Compound  Space group  Functional  ΔHf [eV atom⁻¹]
Sc3ZrN  P-3m1  DFT (r2SCAN)  -0.86
Bi2SnS5  R-3m  r2SCAN+rVV10  -0.35